First-principles data

Calculations on the gas-phase dissociative electron attachment e⁻ + ZnEt(NEtMe) → ZnEt⁻ + NEtMe with r²SCAN-D4//ωB97X-D3(BJ) (remark: not checked against measurements) yield a thermodynamic energy threshold E_thr at 0 K of 2.07 eV. Calculations on the gas-phase dissociative electron attachment e⁻ + CH4 → CH3⁻ + H with ωB97M-V//ωB97X-D3(BJ) (remark: not checked against measurements) yield a thermodynamic energy threshold E_thr at 0 K of 4.40 eV.